Calculated properties

## rutile TiO2 with 2 Al for Ti and 1 O vacancy in 8 formula units, lowest arrangement found, (100) film at 0% biaxial strain, space group Cm, the ideal rutile cell's axes
PBEsol on r2SCAN+rVV10 geometries results
remark: not checked against measurements
mean Born dynamical charge of oxygen in the a direction: -2.54 e
average Born effective charge of O along the b axis: -2.54 e
average Born effective charge of O along the c axis: -3.02 e

## non-crystalline In–Ga–Zn oxide with [In]:[Ga]:[Zn] = 2:1:1, 18 Zn atoms, no defects, quench #4
r²SCAN results
remark: such values missed their lab check; a learned potential made the glass
avg. ⁶⁷Zn QCC magnitude (C_Q, all sites): 20.6 MHz
mean absolute ⁶⁷Zn C_Q of the 12 ZnO4 sites: 21.4 MHz
mean absolute ⁶⁷Zn C_Q of the 6 ZnO5 sites: 19.1 MHz